## orthorhombic VW3 (#65), (001) biaxial strain, ε = -1%
DFT (PBEsol) results
longest W bond length in the first coordination shell: 3.152 Å
ε⊥ (normal to the (001) plane): 0.905 %

## monoclinic Ti2VCN2 (#12)
DFT (PBEsol) results
electronic density of states near the Fermi level (within about 0.4 eV): 0.433 states/eV per atom